Computed values

- bare Cu(111), reaction AlH3(NMe3) → AlH3* + NMe3* (AlH3(NMe3) = trihydrido(trimethylamine)aluminium) at a full inhibitor layer of aniline (bound by aniline → C6H6N* + ½ H2; 5.4 per nm²), less one molecule per cell,, 1.48 nm² cell: r2SCAN+rVV10 (remark: includes a rearrangement of the surface) reacting Al-N distance at the transition state 2.55 Å, reacting Al-Cu distance at the transition state 2.82 Å, reacting N-Cu distance at the transition state 4.21 Å